When gaseous RuO2Cl2 (name: dichlorodioxoruthenium) is calculated with ωB97M-V//ωB97X-D3(BJ), the proportion of Ru 4d character in the vertically ionised molecular orbital is 45 %, the proportion of Cl 3p character in the vertically ionised molecular orbital is 36 %, the proportion of O 2p character in the vertically ionised molecular orbital is 18 % and the RMS radius of the orbital vacated by vertical ionization is 1.7 Å. We ran B2GP-PLYP-D3(BJ)//ωB97X-D3(BJ) on the gas-phase dissociative electron attachment e⁻ + C2F → C2 + F⁻ (parent molecule: fluoroethynyl radical) (remark: not checked against measurements) and found that its thermochemical threshold E_th(0 K) is 1.37 eV. When the reaction cyclo[CCCH2CH2CHCHCH2CH]* + O* → cyclo[CCCH2CH2CCHCH2CH]* + OH* on Ru(0001) is calculated with r2SCAN+rVV10//rev-vdW-DF2 (remark: not checked against measurements), the surface reaction energy ΔE, each adsorbate in its own cell is 0.66 eV. When the aqueous conversion of [Co(C4H4O5)(H2O)3] (octahedral, quartet, ligand bound by 1 alcohol OH and 2 carboxyl O, protonated at coordinated alcohol O) to [Co(C4H4O5)(H2O)4] (octahedral, quartet, ligand bound by 2 carboxyl O, protonated at alcohol O) (balanced by liquid water; ligand, in any protonation state: L-malate) is calculated with LC-ωPBE-D3(BJ)/SMD//B3LYP-D4 with no outer waters (remark: not checked against measurements), the standard free energy change ΔG° at 25 °C is 28.7 kJ/mol. We ran LAK on r2SCAN geometries on a Ga atom (bonded to 4 O at 1.84 to 1.87 Å) in am-Ga2O3 (quenched structure 3, no defects) (remark: such values missed their lab check; a learned potential made the glass; the sign means little, as η is near 1) and found that its ⁷¹Ga NMR quadrupolar coupling parameter C_Q is 9.6 MHz. When the gas-phase reaction C6H5NH2 + SiH(NH2)3 → H2 + Si(NH2)3(NHC6H5) (second reactant: a molecular model of a hydride on nitride; surface modeled: silicon nitride) is calculated with r2SCAN-D4//ωB97X-D3(BJ) (remark: not checked against measurements), the ΔH of reaction at 298 K is -71.0 kJ/mol. When the reaction Al(Me-amd)(CH3)* → Al(CH3)* + Me-amd* on Al/Ni-terminated NiAl(110) (Me-amd: N,N'-dimethylacetamidinate) is calculated with rev-vdW-DF2 (remark: DFT didn't follow the whole path), the length of the breaking Al-N bond in the transition state is 3.64 Å, the abs(ν_imag) at the TS, rigid slab is 15 cm-1, the q_Bader(ads) at the TS is 0.00 e and the ZPE correction to the forward barrier is 0.00 eV. We ran ωB97M-V//ωB97X-D3(BJ) on the gas-phase dissociation SiH2Cl⁺ → SiHCl⁺ + H (remark: not checked against measurements) and found that its dissociation energy D_0 is 3.75 eV. When the aqueous cleavage of the Si-O bond of SiF3-OSiH3 (a cluster model of SiO2) by water (helped by NH3) (3 further explicit waters, etchant at 1 mol/L, associative path) is calculated with DLPNO-CCSD(T)/CBS//B3LYP-D4 plus ωB97M-V/SMD solvation (remark: this method missed its lab check), the Gibbs energy change ΔG for forming the prereaction complex from the separated reactants at 25 °C is 35.0 kJ/mol, the G_rel of the 1st intermediate (adduct, T = 25 °C, referenced to separated reactants) is 24.0 kJ/mol, the Gibbs free energy of the second intermediate (adduct) relative to the separated reactants at 25 °C is -26.2 kJ/mol, the G(TS3, Si-O forming) − G(separated reactants) at 25 °C is 5.1 kJ/mol, the Int3 adduct free energy vs. free reactants (25 °C) is 5.0 kJ/mol and the ΔG(TS4) vs. separated reactants (3 H transfers, 25 °C) is 47.9 kJ/mol. We ran r2SCAN ΔSCF on r2SCAN+rVV10 geometries on a surface Mo atom (bonded to O and 10 Mo, and to F of the adsorbate; 1.1 Å below the adsorbate-free surface's top heavy atom; one of 4 alike) beside the adsorbed product of the step WF6 → WF5* + F* on Mo(110), with half a layer of O in threefold hollows (2×1) (coverage 0.89 per nm²) (remark: its lab check passed, but had no case like this; the product may have lower forms) and found that its Mo 3d5/2 binding energy (referenced to the Fermi level, calibrated to one measured line) is 228.10 eV, its molybdenum 3d5/2 core-electron binding energy shift (ΔCEBE) from the same level in the substrate is 0.21 eV, its Mo 3d5/2 CLS in the initial-state approximation, relative to the substrate peak is 0.34 eV and its final-state term of ΔE_B(Mo 3d5/2) relative to the substrate peak is -0.13 eV. We ran ωB97M-V//ωB97X-D3(BJ) on the gas-phase ion-pair formation e⁻ + Te(SiMe3)F → Te(SiMe3)⁺ + F⁻ + e⁻ (remark: not checked against measurements) and found that its thermochemical threshold E_th(0 K) is 7.99 eV. When Ir on Al's site in zinc-blende AlAs (space group F-43m) (with the pure elements as reservoirs) is calculated with rev-vdW-DF2 with HSE06 band edges (remark: not checked against measurements), the defect formation energy E^f for a mid-gap Fermi level is 2.79 eV and the most stable charge state with the Fermi level at midgap is 0.00 e. We ran r2SCAN on HSE06 geometries on C on Si's site next to a vacancy of N in β-Si3N4 (space group P63/m) (charge 0, spin 1/2, on the N site with 3 Si at a mean 1.73 Å, about Cs symmetry, nucleus: Si with 3 N at 1.75 to 1.77 Å, 3.28 Å from the atom with the most spin) (remark: the isotropic part lacks core polarization) and found that its isotropic hyperfine interaction with the ²⁹Si nucleus is -11.0 MHz and its axial spin-dipolar term b of the ²⁹Si A-tensor (A∥ = a_iso + 2b) is -1.49 MHz. We ran LAK on r2SCAN geometries on an O atom (bonded to 2 In and 1 Ga; 2.95 Å from the defect) at interstitial H (charge -1; as H on metal; nearest metals In at 1.9 Å, In at 2.0 Å, Zn at 2.2 Å, Ga at 3.2 Å and Zn at 3.3 Å) in a-InGaZnO4 at a low density of 5.53 g/cm³ (remark: such values missed their lab check; a learned potential made the glass; usually not the lowest form at this charge) and found that its electric quadrupole coupling constant C_Q of the O-17 nucleus is 6.03 MHz. We ran ωB97M-V//r2SCAN+rVV10 on the reaction O-H* + O-GaEt2* → (O)2GaEt* + C2H6 (later ligand exchange; following O-H* + GaEt3 → O-GaEt2* + C2H6; the grafted Ga is bonded to one O and one OH of the surface) on hydroxylated wurtzite ZnO(0001) with 5.6 bridging OH/nm² (slab model with a 1.08 nm² lateral cell) (remark: not checked against measurements; may be largely strain; the polar slab has an unscreened field) and found that its ΔE_rxn (separated products) is 0.91 eV, its E_rxn, adsorbed final state, no desorption is 0.54 eV and its product desorption energy is 0.37 eV. We ran r²SCAN on an unsupported (010) film with a thickness of 0.72 nm, made of PtSi (space group Pnma) (4-atomic-layer-thick film) and found that its density of states at the Fermi level is 0.402 states/(eV atom).